First-principles data

[G₀W₀@r2SCAN] monoclinic TlRbI₂Br₂ (C2/c): minimum direct band gap E_g (G0W0 on r2SCAN) = 3.45 eV, minimum direct gap minus fundamental gap from G0W0 on top of r2SCAN = 0.00 eV
[G₀W₀@r2SCAN] monoclinic IrAgS₂ (P2₁/m): minimum direct band gap E_g (G0W0 on r2SCAN) = 1.77 eV, minimum direct gap minus fundamental gap from G0W0 on top of r2SCAN = 0.23 eV
[G₀W₀@r2SCAN] triclinic TcW₅SrCs₉O₂₄ (P1), start: r²SCAN: minimum direct band gap E_g (G0W0 on r2SCAN) = 6.10 eV, minimum direct gap minus fundamental gap from G0W0 on top of r2SCAN = 0.00 eV
[G₀W₀@r2SCAN] orthorhombic HgF₂ (Cmce): minimum direct band gap E_g (G0W0 on r2SCAN) = 3.53 eV, minimum direct gap minus fundamental gap from G0W0 on top of r2SCAN = 0.05 eV